- TiI4 adsorbed on TiN(111), with a full layer of NH in the places of the next N, coverage 1.08 per nm², intact: r²SCAN+rVV10 (remark: an idealized termination) closest H···I hydrogen-bonding contact, surface N-H as donor 2.79 Å, largest I-Ti bond length change upon adsorption 0.104 Å
- SiMe3(NHSiMe3) adsorbed on hydroxylated bixbyite In2O3(111), with 3.4 bridging OH per nm², coverage 0.56 × 10¹⁴ cm⁻², molecular state: r²SCAN+rVV10 shortest N-H···O hydrogen bond length, from adsorbate H to acceptor O 1.98 Å, largest N-H bond length change upon adsorption 0.017 Å, largest Si-C bond length change upon adsorption 0.012 Å